Simulation summary

## Ti4NiInN2 (P-6m2)
r²SCAN results
nearest neighbours (Ti–N): 2.07 Å
nearest neighbours (Ti–Ni): 2.60 Å
nearest neighbours (Ti–In): 2.97 Å

## ZnAl3 (Cmmm)
r²SCAN results
colour CIELAB (L*): 94
colour CIELAB (a*): -1
colour CIELAB (b*): -1
colour CIELAB (C*): 2

## V3C2P (P63/mmc)
r²SCAN results
bulk modulus: 254 GPa

## CaAu2 (P6/mmm)
r²SCAN results
plasma frequency: 5.90 eV
rms Fermi velocity: 9.94 ×10⁵ m/s
resistivity times mean free path: 14.4 ×10⁻¹⁶ Ω m²
lowest plasma frequency: 4.74 eV
highest plasma frequency: 6.40 eV
resistivity times mean free path along best axis: 12.3 ×10⁻¹⁶ Ω m²

## Dy2NiMnO6 (P21/c)
r2SCAN+U results
elastic constant (C46): 0.9 GPa

## La3CoGe (P21/m)
r²SCAN results
absorption of a small sphere in water (400 to 700 nm): 14 μm²/μm³
absorption of a small sphere in water (700 to 1350 nm): 5.0 μm²/μm³

## ThRh4B4 (P42/nmc)
r²SCAN results
unscreened plasma energy of free electrons: 3.80 eV
least unscreened plasma energy over polarisations: 2.76 eV
lowest plasmon: 16.72 eV
sunlight absorbed by an opaque piece: 44 %
daylight through a 10 nm film: 26 %
width of hyperbolic range: 0.00 eV

## ThWB4 (Cmmm)
r²SCAN results
states at the Fermi level: 0.33 per eV per atom

## Rb2Sn2O3 (R-3m)
r²SCAN results
mean electron effective mass: 0.47 electron masses

## BaMg2AgAu (I4mm)
r²SCAN results
remark: metallic, and in good metals electrons carry most of the heat
electronic thermal conductivity by Wiedemann Franz at 300 K: 49 W/(m K)
bulk over shear modulus: 2.60
longitudinal sound speed: 3.23 km/s
transverse sound speed: 1.63 km/s
mean sound speed: 1.83 km/s
Debye temperature: 184 K
minimum lattice thermal conductivity: 0.41 W/(m K)

## Tl2BaPuCl8 (P2/m)
r2SCAN+rVV10 results
sizes of spin moments (with spin-orbit coupling, Pu): 3.83 μB
net spin moment (with spin-orbit coupling): 3.86 μB per formula unit

## EuPtSbO6 (P-31c)
r²SCAN results
sizes of spin moments (with spin-orbit coupling, Eu): 6.03 μB
net spin moment (with spin-orbit coupling): 6.00 μB per formula unit

## Ta2FeNi (Amm2)
r²SCAN results
mean Bader charge (Ta): 1.12 e
mean Bader charge (Fe): -1.07 e
mean Bader charge (Ni): -1.16 e

## KNaLa2Br8 (P2/m)
r2SCAN+rVV10 shifted to the HSE06 gap results
refractive index at 589 nm (at 35° from a): 1.77
refractive index at 589 nm (along b): 1.83
refractive index at 589 nm (at 38° from c): 1.86

## Cu3PS4 (I-42m)
r²SCAN results
hole mass (in the ab plane): 0.88 m_e
hole mass (along c): 0.76 m_e

## Hf4Rh12P (Im-3m)
r²SCAN results
nearest neighbours (Rh–P): 2.17 Å
nearest neighbours (Rh–Rh): 2.71 Å
nearest neighbours (Hf–Rh): 2.83 Å